When the (010) surface of Zr2Ti3N5 [Immm] (4.4 Å film) is calculated with DFT (LDA) (remark: doubtful: it includes the strain energy of another functional's geometry), the surface energy is 1.8 J/m².
When CuNi5Se8 [F-43m, #216] is calculated with MACE-MPA-0 (machine-learned potential), the formation energy is -0.3 eV per atom.
We ran HSEsol on the (001) surface of BaSiSe3 [C2/m] (21.3 Å film) (remark: doubtful: it includes the strain energy of another functional's geometry) and found that its surface energy is 0.1 J/m².
We ran AM05 on an Ir dopant on a Rh site in RhAl3 [P42/mnm, #136] (1 in 8) and found that its density of states within about 0.4 eV of the Fermi level is 0.223 states/eV per atom.
We ran DFT-PBEsol on a Pb dopant on a Cu site in copper(I) tetracyanoborate (CuBC4N4) [P-43m, #215] (1 in 4) and found that its mean distance from the doped site to its 4 nearest neighbours is 2.528 Å and its change in volume per atom is 5.401 %.
We ran DFT-HSE06 on the Ta4MoVC6 (1 0 0) surface [C2/m, #12] (9.3 Å film) and found that its computed band gap is 0.0 eV.
When a neutral P vacancy (next to 2 Nb and 4 Ta) in Ta3NbP4 [Imm2, #44] (32-atom cell) is calculated with DFT-r2SCAN, the density of states within about 0.4 eV of the Fermi level is 0.271 states/eV per atom.
When the HgZn2Te3 (0 1 0) surface [Cc, #9] (13.2 Å film) is calculated with PBEsol+D3(BJ) (remark: doubtful: it includes the strain energy of another functional's geometry), the surface energy is 0.5 J/m².
We ran DFT-r2SCAN on a neutral Pt-on-Al antisite (site 2 of 2) in TaPt12Al3 [P4/mmm] (32-atom cell) and found that its density of states within about 0.4 eV of the Fermi level is 0.552 states/eV per atom.
When the BaSr2In3 (1 1 0) surface [P4/mmm, #123] (8.6 Å film) is calculated with r²SCAN+SOC, the density of states within about 0.2 eV of the Fermi level is 0.841 states/eV per atom.
We ran PET-OMAD-S (machine-learned potential) on ZrTiSi [I4/mmm, #139] and found that its volume is 17 Å³ per atom.
When a Ga dopant on a Bi site (site 1 of 2) in rhombohedral barium bismuthate (1 in 6) is calculated with DFT-PBEsol, the density of states within about 0.4 eV of the Fermi level is 0.098 states/eV per atom.
We ran DFT-PBEsol on a neutral Sc-on-Ir antisite in Sc3Ir3Ge2Si [P31m, #157] (27-atom cell, from the pure elements) and found that its formation energy is 1.0 eV.
We ran DFT-PBEsol on a slab model of the (001) surface of RbNaCdO2 (about 7 Å thick (on the ordered crystal's own axes), with K for the outermost Rb) and found that its electron affinity is 2.5 eV.
We ran DFT-PBEsol on a Ti dopant on a vanadium site (site 2 of 4) in CaV4O10 [Pm, #6] (1 in 8) (remark: doubtful: the cell isn't fully relaxed) and found that its density of states within about 0.4 eV of the Fermi level is 0.220 states/eV per atom, its spin polarisation near the Fermi level is 19.09 %, its net spin moment of the cell is 0.699 μB and its largest spin moment on one atom is 0.336 μB.
We ran DFT-r2SCAN on the InGa2As2Sb (1 0 0) surface [Imm2, #44] (6.3 Å film) and found that its surface energy is 0.6 J/m².
When a neutral Al vacancy (site 2 of 3) in Ga3Al4BN8 [Cm, #8] (32-atom cell, from the pure elements) is calculated with DFT-PBEsol, the formation energy is 8.9 eV.
When a (1 0 0)-oriented surface of rubidium silver bismuth chloride (Rb2AgBiCl6) [I4/m, #87] (14.6 Å film) is calculated with r²SCAN+D3(BJ)-ATM, the surface energy is 0.3 J/m².
We ran DFT-r2SCAN on spinel cadmium aluminate and found that its computed band gap is 3.4 eV.
We ran DFT-r2SCAN on MgSc2Zn [P4/mmm, #123] (remark: doubtful) and found that its mean Fermi velocity is 2.268 10⁵ m/s.
We ran DFT-r2SCAN on a neutral Be vacancy in Sr3BeN2O [P4/mmm, #123] (28-atom cell) (remark: doubtful: the moment doesn't fit the electron count, so bands are partly filled on this k-mesh) and found that its net spin moment of the cell is 1.772 μB and its largest spin moment on one atom is 0.747 μB.
We ran PET-MAD-S 1.6 (machine-learned potential) on ZrPd5Ag2 [I4/mmm, #139] and found that its shear modulus (Hill average) is 51.66 GPa, its Young's modulus (Hill average) is 136.8 GPa, its elastic constant C11 is 176.0 GPa, its elastic constant C12 is 98.89 GPa, its elastic constant C13 is 110.7 GPa and its elastic constant C33 is 171.2 GPa.
We ran AM05 on the MgRuO4 (0 0 1) surface [P2/c, #13] (10.1 Å film) and found that its density of states within about 0.2 eV of the Fermi level is 0.695 states/eV per atom.
When a neutral Al-on-Ag antisite in Mg3Ag2Al7 [R-3m, #166] (48-atom cell) is calculated with DFT-r2SCAN, the largest shift of a host atom is 0.418 Å.